| Crystal | Space group | System | Functional | Remark | Result |
|---|---|---|---|---|---|
| surface-hydroxylated m-HfO2(-111) (2.3 OH_t and 2.3 OH_br per nm²) | - | O atom (in C2F3O2; bonded to C, and to Hf of the surface; one of 2 alike) of reacted CF3COOH (split into C2F3O2 (on Hf) and H (on O)), at a coverage of 0.76/nm² | r²SCAN+rVV10 | other products may be lower | length of the O–C bond 1.26 angstrom; r(O_ads–Hf_surf) 2.20 angstrom; height above the topmost non-hydrogen atom of the adsorbate-free surface 0.1 angstrom |
| clean TiN(100) slab | - | O atom (bonded to C, and to Ti of the surface) of intact adsorbed tBuCOOH, at a coverage of 0.86/nm² | r²SCAN+rVV10 | at best metastable, as a reacted form is lower | length of the O–C bond 1.34 angstrom; r(O_ads–Ti_surf) 1.98 angstrom; height above the topmost non-hydrogen atom of the adsorbate-free surface 1.9 angstrom |
| bare W(110) | - | O atom (in C6H15O3Si; bonded to C and Si) of reacted Si(OEt)4 (split into C6H15O3Si (on W) and C2H5O (on W)), coverage 0.88 per nm² | r²SCAN+rVV10 | other products may be lower | length of the O–C bond 1.43 angstrom; length of the O–Si bond 1.64 angstrom; height above the topmost non-hydrogen atom of the adsorbate-free surface 3.7 angstrom |
| SiO2 (amorphous, 4.1 surface F per nm²) | - | O atom (in C4H12HfO4; bonded to C and Hf, and to Si of the surface) of reacted Hf(OMe)4 (split into C3H9HfO3 (on O) and CH3O (on Si)), at a coverage of 0.69/nm² | r²SCAN+rVV10 | one small patch, and a learned potential made the glass; the surface is metastable, as it has a lower form; other products may be lower | length of the O–C bond 1.45 angstrom; length of the O–Hf bond 2.61 angstrom; r(O_ads–Si_surf) 1.64 angstrom; height above the topmost non-hydrogen atom of the adsorbate-free surface -1.8 angstrom |
| bare Cu(111) | - | O atom (bonded to C, and to Cu of the surface) of intact adsorbed acetone, coverage 1.14 per nm² | r²SCAN+rVV10 | - | length of the O–C bond 1.23 angstrom; r(O_ads–Cu_surf) 2.07 angstrom; height above the topmost non-hydrogen atom of the adsorbate-free surface 2.1 angstrom |
| 4H-silicon carbide | P6_3mc | interstitial O atom neighboring Ga at the Si position, 4H polytype, charge state +1, point group Cs | HSE06 at r²SCAN's lattice | - | d(O–C) at the defect 1.289 angstrom |
| Ru(0001), with a quarter layer of O in hcp hollows (2×2) | - | O atom (bonded to C, and to Ru of the surface; one of 3 alike) of intact adsorbed tricarbonyl(2,3-dimethylbutadiene)ruthenium, coverage 0.99 per nm² | r²SCAN+rVV10 | at best metastable, as a reacted form is lower | length of the O–C bond 1.24 angstrom; r(O_ads–Ru_surf) 2.14 angstrom; height above the topmost non-hydrogen atom of the adsorbate-free surface 0.9 angstrom |
| (2×1)-reconstructed Si(100) surface with each dimer atom capped by one Cl | - | O atom (in C3H6O; bonded to C, and to Si of the surface) of reacted acetone (inserted into a surface Si-Si bond), at a coverage of 0.85/nm² | r²SCAN+rVV10 | other products may be lower | length of the O–C bond 1.45 angstrom; r(O_ads–Si_surf) 1.64 angstrom; height above the topmost non-hydrogen atom of the adsorbate-free surface -1.1 angstrom |
| pristine NiSi(010) in the Pnma setting with b as the smallest lattice parameter | - | O atom (bonded to C; one of 4 alike) of intact adsorbed Mo(CO)6, at a coverage of 0.89/nm² | r²SCAN+rVV10 | the thin slab distorts; the surface is metastable, as it has a lower form; at best metastable, as a reacted form is lower; a bond of the surface opens | length of the O–C bond 1.14 angstrom; height above the topmost non-hydrogen atom of the adsorbate-free surface 3.3 angstrom |
| amorphous Al2O3 with 7.2 OH per nm² | - | O atom (in CO2; bonded to C; accepting 2 H bonds from O) of reacted CO2 (turned into CHO3 (with OH from the slab, on Al)), coverage 0.90 per nm² | r²SCAN+rVV10 | one small patch, and a learned potential made the glass; the surface is metastable, as it has a lower form; other products may be lower | length of the O–C bond 1.24 angstrom; minimum H···A hydrogen-bond distance with this atom as acceptor A and O as donor 1.58 angstrom; height above the topmost non-hydrogen atom of the adsorbate-free surface 0.3 angstrom |
| Mo(110), with half a layer of O in threefold hollows (2×1) | - | O atom (in CH3O; bonded to C, and to 3 Mo of the surface) of reacted SiMe3(OMe) (split into C3H9Si (on O) and CH3O (on Mo)), coverage 0.89 per nm² | r²SCAN+rVV10 | other products may be lower | length of the O–C bond 1.44 angstrom; shortest O(adsorbate)–Mo(surface) bond length 2.11 angstrom; max. O-Mo bond length (adsorbate-substrate) 2.22 angstrom; height above the topmost non-hydrogen atom of the adsorbate-free surface 0.3 angstrom |
| Ir(111), with a quarter layer of O in fcc hollows (2×2) | - | O atom (bonded to C and Si, and to Ir of the surface) of intact adsorbed SiMe3(OMe), coverage 0.98 per nm² | r²SCAN+rVV10 | a bond of the surface opens | length of the O–C bond 1.43 angstrom; length of the O–Si bond 1.70 angstrom; r(O_ads–Ir_surf) 2.46 angstrom; height above the topmost non-hydrogen atom of the adsorbate-free surface 1.2 angstrom |
| β-Si3N4(0001) termination carrying 6.0 NH2 + 6.0 NH per nm² | - | O atom (in CH2O; bonded to C, and to Si of the surface; accepting an H bond from N) of reacted HCHO (turned into CH4NO (with NH2 from the slab, on Si)), at a coverage of 0.67/nm² | r²SCAN+rVV10 | other products may be lower | length of the O–C bond 1.42 angstrom; r(O_ads–Si_surf) 1.65 angstrom; H···A hydrogen-bond length (accepted from N) 2.22 angstrom; height above the topmost non-hydrogen atom of the adsorbate-free surface -0.2 angstrom |
| gaseous tricarbonyl(2,3-dimethylbutadiene)ruthenium (Ru(dmbd)(CO)3) | - | O atom (bonded to C; one of 3 alike), single molecule in vacuum | r²SCAN+rVV10 | - | length of the O–C bond 1.15 angstrom |
| pristine Rh(111) | - | O atom (in C6H5CoO; bonded to C, and to Rh of the surface) of the adsorbed product of the step CoCp(CO)2 → Co(C5H5)(CO)* + CO*, at a coverage of 1.01/nm² | r²SCAN+rVV10 | the product may have lower forms | length of the O–C bond 1.23 angstrom; r(O_ads–Rh_surf) 2.19 angstrom; height above the topmost non-hydrogen atom of the adsorbate-free surface 2.1 angstrom |
| pristine surface of amorphous InGaZnO4 | - | O atom (bonded to C, and to Zn of the surface) of intact adsorbed W(CO)6, at a coverage of 0.86/nm² | r²SCAN+rVV10 | one small patch, and a learned potential made the glass; a bond of the surface opens | length of the O–C bond 1.26 angstrom; r(O_ads–Zn_surf) 2.05 angstrom; height above the topmost non-hydrogen atom of the adsorbate-free surface -0.1 angstrom |